Calculated properties

At the r2SCAN level, InAu2Sb (R-3m) (uniaxial strain ε = +2.4% along [1-100]) shows a near-Fermi-level density of states (DOS, window half-width ≈ 0.2 eV) of 0.439 states/eV per atom, a mean Fermi velocity ⟨vF⟩ of 10.79 10⁵ m/s and a stress along the uniaxial loading direction (positive for tension) of -0.237 GPa.